DFT results

Formula & Space group & Case & Method & Remark & Conduction band minimum below the vacuum level [eV] \\
\hline
(100)-oriented monoclinic ordered Sr$_{0.2}$Ca$_{0.8}$S surface & C2/m & 5.8 Å thick film & DFT-PBEsol & - & 3.2 \\
NaBH4 & P42/nmc & (001) surface, 11.6 Å film & BEEF-vdW & - & 1.6 \\
MgSbSe2Br & - & (110) film, about 11 Å thick (on the ordered crystal's own axes) & WC & - & 4.2 \\
monoclinic Bi$_{2}$Sb$_{4}$SeTe$_{8}$ & C2/m & sheet, 1L & rVV10 & - & 4.6 \\
trigonal MnS$_{2}$O$_{6}$F$_{2}$ & P$\bar{3}$ & sheet, N = 2 layers & r²SCAN+rVV10 & - & 2.3 \\
Cu$_{2}$SiS$_{3}$ & - & (010) film, approximately 11 Å thick, indexed in the ordered unit cell, with O on the outermost S sites & DFT-HSE06 & - & 3.8 \\
(010)-oriented monoclinic Sc$_{2}$S$_{3}$ surface & C2/c & 21.7 Å thick film & DFT-PBEsol & - & 4.6 \\
(010)-oriented orthorhombic BaCu$_{2}$P$_{4}$ surface & Fddd & 5.0 Å thick film & HSE12s & - & 3.5 \\
monoclinic Nb$_{2}$Mo$_{3}$Se$_{10}$ & Cm & sheet, 1L & rev-vdW-DF2 & - & 5.3 \\
(11$\bar{2}$0)-oriented trigonal Sr$_{2}$Ag$_{2}$PBi surface & P3m1 & 4.6 Å thick film & DFT-PBEsol & - & 2.7 \\
(001)-oriented monoclinic SrGeN$_{2}$ surface & P2$_{1}$/c & 5.2 Å thick film & DFT-HSE06 & - & 1.5 \\
(100)-oriented tetragonal TiSiO$_{4}$ surface & P$\bar{4}$2$_{1}$m & 10.9 Å thick film & HSE12 & - & 5.0 \\
(11$\bar{2}$0)-oriented trigonal InMnVF$_{6}$ surface & P312 & 11.0 Å thick film & DFT-r2SCAN & - & 4.2 \\
(010)-oriented monoclinic CdZn$_{2}$Se$_{3}$ surface & Cc & 6.1 Å thick film & DFT-HSE06 & - & 3.5 \\
(001)-oriented monoclinic Ba$_{2}$TaN$_{3}$ surface & C2/c & 13.2 Å thick film & DFT-PBEsol & - & 1.8 \\
(010)-oriented monoclinic PbSnS$_{2}$ surface & C2/m & 10.3 Å thick film & HISS & - & 4.1 \\
(10$\bar{1}$0)-oriented trigonal BaMnP$_{2}$Se$_{8}$ surface & P$\bar{3}$ & 10.5 Å thick film & r²SCAN+rVV10 & - & 5.6 \\
CuZrF6 & C2/m & (001) surface, 12.4 Å film & r²SCAN+D3(BJ)-ATM & - & 7.2 \\
(010)-oriented monoclinic Sr$_{2}$GaSbP surface & P2$_{1}$/m & 8.8 Å thick film & DFT (LDA) & - & 3.4 \\
(110)-oriented tetragonal Mg$_{3}$BN$_{3}$ surface & P4/mmm & 8.7 Å thick film & optB88-vdW & - & 3.5 \\
(010)-oriented orthorhombic MgHg$_{4}$SeTe$_{4}$ surface & Imm2 & 6.8 Å thick film & DFT-HSE06 & - & 4.1 \\
V2Se3 & P-1 & (010) surface, 13.2 Å film & DFT-r2SCAN & not the ground state & 5.1 \\
orthorhombic MnTeMoO$_{6}$ & P2$_{1}$2$_{1}$2 & sheet, 1L & rVV10 & not the ground state & 5.1 \\
(100)-oriented tetragonal Li$_{2}$BaSiTe$_{4}$ surface & I$\bar{4}$2m & 15.0 Å thick film & HSEsol & - & 4.2 \\
Hf5S8Se2 & C2/m & sheet, 1 layer & r²SCAN+D3(BJ) & - & 5.0 \\
BeZn3S2Se2 & R3m & (11-20) surface, 3.8 Å film & DFT-r2SCAN & - & 2.9 \\
Sr$_{2}$CaI$_{6}$ & - & neutral I vacancy defect (v$_{\mathrm{I}}$) (next to 3 Sr) in a sheet, 45 atoms/cell & mBEEF & doubtful & 3.1 \\
(11$\bar{2}$0)-oriented rhombohedral CsAuF$_{6}$ surface & R$\bar{3}$m & 4.0 Å thick film & TM & - & 5.7 \\
CsK2Br3 & Immm & (010) surface, 13.7 Å film & DFT-PBEsol & - & 1.5 \\
(110)-oriented orthorhombic CaPtAs surface & Pmc2$_{1}$ & 11.7 Å thick film & EV93 & - & 3.1 \\
BaO & - & (10-10) film, about 8 Å thick & DFT-r2SCAN & - & 0.8 \\
(10$\bar{1}$0)-oriented hexagonal Al$_{2}$C surface & P6$_{3}$/mmc & 13.5 Å thick film & DFT-HSE06 & doubtful & 3.2 \\